Calculations on rhombohedral Ba₂Au₆ZnGa (R3̄m) with r²SCAN yield a total DOS at the Fermi energy calculated with SOC of 0.40 per eV per atom.